Calculations on Ca2Mn3O8 in C2/m with r2SCAN+U yield a DOS effective mass md* of the conduction band of 3.7 m_e, an electron effective density of states (Nc) at room temperature of 1.8e+20 per cm³, a splitting between the lowest CB and the next like-spin CB of 0.26 eV, a separation between Ec↑ and Ec↓ of 0.67 eV, an effective mass of holes of 6.9 m_e and a m*_DOS,h of 5.8 m_e.

With r2SCAN, we obtain for ZnScGaO4 in R3m a DOS effective mass md* of the conduction band of 0.37 m_e, an electron effective density of states (Nc) at room temperature of 5.6e+18 per cm³, an energy difference between the first and second conduction bands of 1.93 eV, an effective mass of holes of 2.5 m_e, a m*_DOS,h of 6.3 m_e and an effective valence band density of states (300 K) of 3.9e+20 per cm³.